Calculated properties

[DFT-r2SCAN] trigonal NTa2 in P-31m, trigonal, dilute P impurity (remark: it replaces N): heat of solution at saturation = 2.67 eV, change of volume = 12.1 Å³ per solute atom
[DFT-r2SCAN] alpha-CNb2 in Pnma, orthorhombic, dilute Cu impurity (remark: it replaces Nb): heat of solution at saturation = 2.60 eV, change of volume = -4.0 Å³ per solute atom
[DFT-r2SCAN] beta-AlNi, dilute P impurity (remark: it replaces Al): heat of solution at saturation = 0.89 eV, change of volume = -1.9 Å³ per solute atom
[DFT-r2SCAN] tetragonal HfN2Ti in P4/mmm, tetragonal, dilute C_N: heat of solution at saturation = 0.01 eV, change of volume = 1.5 Å³ per solute atom
[DFT-r2SCAN] AuCu3-type YTl3 in Pm-3m, dilute Zn solute (remark: it replaces Tl): heat of solution at saturation = 0.43 eV, change of volume = -10.6 Å³ per solute atom
[DFT-r2SCAN] tetragonal AsNb in I4_1md, tetragonal, dilute Ir impurity (remark: it replaces Nb): heat of solution at saturation = 2.31 eV, change of volume = -2.7 Å³ per solute atom
[DFT-r2SCAN] hexagonal GaHfRh in P-62m, hexagonal, dilute Mn impurity (remark: it replaces Rh): heat of solution at saturation = 0.20 eV, change of volume = 0.9 Å³ per solute atom, solute moment = 3.3 μB
[DFT-r2SCAN] tetragonal Sb2Ti in I4/mcm, tetragonal, dilute Ca impurity (remark: it replaces Ti): heat of solution at saturation = 1.56 eV, change of volume = 19.3 Å³ per solute atom
[DFT-r2SCAN] cubic Ba4Si23 in Pm-3n, cubic, dilute As impurity (remark: it replaces Ba): heat of solution at saturation = 0.76 eV, change of volume = -11.4 Å³ per solute atom
[DFT-r2SCAN] D019 Co3W in P6_3/mmc, hexagonal, dilute Sn impurity (remark: it replaces W): heat of solution at saturation = 1.05 eV, change of volume = 4.6 Å³ per solute atom
[DFT-r2SCAN] δ-AuSn, dilute Pt impurity (remark: it replaces Au): heat of solution at saturation = 0.06 eV, change of volume = -6.2 Å³ per solute atom
[DFT-r2SCAN] β-Al12Mg17, dilute Cu impurity (remark: it replaces Al): heat of solution at saturation = 0.48 eV, change of volume = -8.6 Å³ per solute atom
[DFT-r2SCAN] ThSi2-type Si2Y, dilute Sb impurity (remark: it replaces Si): heat of solution at saturation = 2.13 eV, change of volume = 17.8 Å³ per solute atom, strongest binding with a neighbouring vacancy = 1.25 eV
[DFT-r2SCAN] hexagonal Laves phase Fe2Ta, dilute Mn impurity (remark: it replaces Ta): heat of solution at saturation = 0.12 eV, change of volume = -3.2 Å³ per solute atom, solute moment = 3.6 μB
[DFT-r2SCAN] CaAu3Ga in Pa-3, dilute Sn solute (remark: it replaces Ga): heat of solution at saturation = 0.12 eV, change of volume = 4.4 Å³ per solute atom
[DFT-r2SCAN] AlB2-type ScB2 in P6/mmm, dilute Si solute (remark: it replaces B): heat of solution at saturation = 0.64 eV, change of volume = 9.4 Å³ per solute atom, strongest binding with a neighbouring vacancy = 0.45 eV